Simulation summary

Formula; Case; Functional; Remark; Result
the reaction CH2CHO* + O* → CH2CO* + OH* on Ir(111); -; harmonic transition-state theory on r²SCAN+rVV10//rev-vdW-DF2; "the same calculation in rev-vdW-DF2 missed its lab check on barriers; a lower path, on which other bonds change too, may exist"; "log10(kf/s⁻¹) at 200 °C, per site at unit coverages -2.0; log10(kf/s⁻¹) at 300 °C, per site at unit coverages 0.6; log10(kf/s⁻¹) at 400 °C, per site at unit coverages 2.5; log10(k_rev/s⁻¹) at 300 °C, per site at unit coverages -0.5"
Ir(C2H4)2(ads) → Ir(C2H4)(ads) + C2H4(ads) on IrSi(011) with Si termination, axes b < a < c; -; harmonic transition-state theory on r²SCAN+rVV10//rev-vdW-DF2; "the same calculation in rev-vdW-DF2 missed its lab check on barriers; only an estimate, as no saddle converged"; "log10(kf/s⁻¹) at 200 °C 0.2; log10(kf/s⁻¹) at 300 °C 2.8; log10(kf/s⁻¹) at 400 °C 4.7; log10(k_rev/s⁻¹) at 300 °C, per site at unit coverages 4.2"
W(OH)* → WO* + H* on W(110); -; harmonic transition-state theory on rev-vdW-DF2; this method missed its lab check on barriers; "log10(kf/s⁻¹) at 200 °C 3.7; log10(kf/s⁻¹) at 300 °C 5.2; log10(kf/s⁻¹) at 400 °C 6.2; log10(k_rev/s⁻¹) at 300 °C, per site at unit coverages 0.4"
Hf(NH)Br2* → Hf(NH)Br* + Br* on Hf/N-terminated HfN(100); -; harmonic transition-state theory on RPBE//rev-vdW-DF2; the program warned about an electronic state; "log10(kf/s⁻¹) at 200 °C 8.1; log10(kf/s⁻¹) at 300 °C 8.8; log10(kf/s⁻¹) at 400 °C 9.4; log10(k_rev/s⁻¹) at 300 °C, per site at unit coverages 6.7"
reaction MoH* + H* → Mo* + H2* on Si-terminated hexagonal MoSi2(10-11); -; harmonic transition-state theory on RPBE//rev-vdW-DF2; "probably too high; only an estimate, as no saddle converged"; "log10(kf/s⁻¹) at 200 °C, per site at unit coverages 9.2; log10(kf/s⁻¹) at 300 °C, per site at unit coverages 10.5; log10(kf/s⁻¹) at 400 °C, per site at unit coverages 11.4; log10(k_rev/s⁻¹) at 300 °C, per site at unit coverages 11.4"
Al(C2H5)Cl(ads) → Al(C2H5)(ads) + Cl(ads) on Al-terminated γ-TiAl(110); -; harmonic transition-state theory on RPBE//rev-vdW-DF2; -; "log10(kf/s⁻¹) at 200 °C 10.7; log10(kf/s⁻¹) at 300 °C 11.1; log10(kf/s⁻¹) at 400 °C 11.3; log10(k_rev/s⁻¹) at 300 °C, per site at unit coverages 11.8"
reaction Co(acac)3* → Co(acac)2* + acac* on Co/Si-terminated CoSi(100); acac: acetylacetonate; harmonic transition-state theory on r²SCAN+rVV10//rev-vdW-DF2; "the same calculation in rev-vdW-DF2 missed its lab check on barriers; the energy of spin polarization is rev-vdW-DF2's; may be too high, as its change with spin is borrowed; no saddle, and the path may rise further; the slab's lower magnetic state isn't used"; "log10(kf/s⁻¹) at 200 °C 1.0; log10(kf/s⁻¹) at 300 °C 3.2; log10(kf/s⁻¹) at 400 °C 4.8; log10(k_rev/s⁻¹) at 300 °C, per site at unit coverages -10.6; log10 of the reaction probability per incident gas molecule at 300 °C 0.0"
CH3NH* → CH3N* + H* on Mo(111); -; harmonic transition-state theory on rev-vdW-DF2; this method missed its lab check on barriers; "log10(kf/s⁻¹) at 200 °C 5.2; log10(kf/s⁻¹) at 300 °C 6.7; log10(kf/s⁻¹) at 400 °C 7.7; log10(k_rev/s⁻¹) at 300 °C, per site at unit coverages 2.4"